crystal; space group; method; remark; top zone-centre optical mode [cm⁻¹]
Pd₃As₂; Ibam; GGA-PBEsol; without LO-TO splitting; 327